Calculated properties

O vacancy near the interface of SiO₂ on Si₀.₇₅Ge₀.₂₅(001) at the in-plane lattice constant of Si, 5.7 Å into the amorphous SiO2 from interface 1, total charge 0, reaction: Si-Si + a free H atom → Si• + H-Si, or a bridge of H by RPBE (remark: one path at one site in one model; not checked against measurements) → TS energy relative to the neutral site and a gas-phase H atom 0.15 eV, E_final (ref. neutral site + isolated H atom) -0.98 eV